Calculated properties

compound  symmetry  theory  electronic density of states near the Fermi level (within about 0.2 eV) [states/eV per atom]
V4Al5  I4/mmm  rev-vdW-DF2  0.660
Sc3RhNi2  P4/mmm, no. 123  LDA  0.541